First-principles data

Within HSE06+D3(BJ), a F_N center (6-fold site) in hexagonal N3W2 (4.17% F) is found to have a D(E) averaged from about 0.4 eV below to about 0.4 eV above EF of 0.235 states/eV per atom. A neutral Ge vacancy (4-fold site) in Ca2Zn4AlGe3 (P-4m2) (40-atom cell) was studied in DFT (r2SCAN), where its average outward displacement of the defect's nearest neighbors equals -0.061 Å and its largest displacement of a host atom equals 0.099 Å. Within DFT (r2SCAN), rhombohedral FeLa2O6Sn (R-3) (remark: not the ground state) is found to have a ΔHf of -2.70 eV per atom. Within v2-sregTM, triclinic Nb2Ta9V3 (P1) is found to have a D(E) averaged from about 0.4 eV below to about 0.4 eV above EF of 1.435 states/eV per atom. A neutral V_Ge center in hexagonal BGeNb2 (P63/mmc) (32-atom cell, from the pure elements) was studied in SCAN (remark: doubtful: it includes the strain energy of another functional's geometry), where its formation energy E_f equals 2.72 eV. Within hybrid DFT (HSE06), a Mg_Co center in hexagonal CoSiTi (P-62m) (1 in 9) is found to have a D(E) averaged from about 0.4 eV below to about 0.4 eV above EF of 0.319 states/eV per atom. The (100) surface of LaAuZn2Ge (I4mm) (6.3 Å film) was studied in hybrid DFT (HSE06) (remark: doubtful: it includes the strain energy of another functional's geometry), where its surface energy per unit area equals 1.19 J m⁻². tetragonal AgAsNa2S4 (I-4) was studied in DFT (LDA), where its calculated lowest direct bandgap equals 1.287 eV.